Calculated properties

With HSE06, we obtain for Cd on Cu's site in Cu2CdGeSe4 (Pmn21) a trap level E_t − E_v (1+/0) of 0.94 eV and a trap depth E_c − E_t (1+/0) of 0.00 eV. With HSE06, we obtain for a gallium vacancy in CuAu-I Ga₀.₅Al₀.₅As (remark: further charges may be stable) a trap level E_t − E_v (1+/1-) of 0.69 eV, a trap depth E_c − E_t (1+/1-) of 1.16 eV, a trap level E_t − E_v (1-/2-) of 0.81 eV, a trap depth E_c − E_t (1-/2-) of 1.03 eV, a trap level E_t − E_v (2-/3-) of 1.19 eV and a trap depth E_c − E_t (2-/3-) of 0.66 eV. Calculations on selenium-site fluorine in AlSiSe₃ (#162) with HSE06 yield a trap level E_t − E_v (1+/1-) of 1.44 eV and a trap depth E_c − E_t (1+/1-) of 1.07 eV. Calculations on a cadmium–magnesium defect pair (Cd_Ga–Mg_Ga) in cubic gallium phosphide with r²SCAN yield a trap level E_t − E_v (1-/2-) of 0.37 eV. With r²SCAN+rVV10 with HSE06 band edges, we obtain for antimony-site silicon in SbOF₃ (#2) (on the 2i (0.03, 0.03, 0.21) site) (remark: further charges may be stable) a trap level E_t − E_v (0/1-) of 2.66 eV and a trap depth E_c − E_t (0/1-) of 2.24 eV. Calculations on S vacancy in Rb2Hg3S4 (Ibam) with r²SCAN+rVV10 with HSE06 band edges yield a trap level E_t − E_v (2+/0) of 0.96 eV and a trap depth E_c − E_t (2+/0) of 1.76 eV. Calculations on arsenic on the aluminum site in ordered AlSb₀.₂₅As₀.₇₅ (#215) with r²SCAN+rVV10 with HSE06 band edges yield a trap level E_t − E_v (2+/1+) of 0.37 eV, a trap depth E_c − E_t (2+/1+) of 0.99 eV, a trap level E_t − E_v (1+/0) of 0.81 eV and a trap depth E_c − E_t (1+/0) of 0.55 eV. Calculations on Li on Zn's site in RbZn2(BO3)Cl2 (R32) with r²SCAN with HSE06 band edges (remark: further charges may be stable) yield a trap level E_t − E_v (0/1-) of 1.75 eV and a trap depth E_c − E_t (0/1-) of 3.86 eV.